Calculated properties

[PBEsol] AuRhSr3Ba (space group Pmm2, No. 25): computed VBM–CBM gap = 0.00 eV
[r2SCAN+SOC] MgTi2Ir2 (space group P4/mbm), (101) surface, 10.9 Å film: computed VBM–CBM gap = 0.00 eV